Computed values

* Ti3O4F (001) (C2/m): r²SCAN surface energy 0.82 J/m²
* PdAl31Bi16P16 (C2): r2SCAN+rVV10 (remark: the magnetic order is undecided) net moment 0.02 μB per atom
* CeIr2 (Fd-3m), (100) surface: PBEsol work function 3.65 eV
* La3PtSn (Pnma), (301) surface: r2SCAN+rVV10 work function 2.77 eV
* Hf2Al4C5 (R-3m), He_i: r²SCAN binding energy of one added He atom -1.95 eV, volume that one added He atom takes up 3.1 Å³, change of the cell's net moment with one He atom added 0.00 μB
* Ga14AlWO24 (P1): r²SCAN energy of formation -2.09 eV per atom
* Ga8O5(BO4)(BO3)3 (Cm): derived from HSE06, and from the study of self-trapping (r2SCAN, with the carrier's self-interaction removed), with any spin-orbit correction computed band gap, with any spin-orbit shift, less the depth of the self-trapped hole's level 2.25 eV
* orthorhombic MnNiGe (Pnma), (210) surface: r²SCAN adsorption energy of H by r2SCAN -0.71 eV, adsorption energy of O by r2SCAN -0.18 eV, adsorption energy of H less that of O by r2SCAN -0.53 eV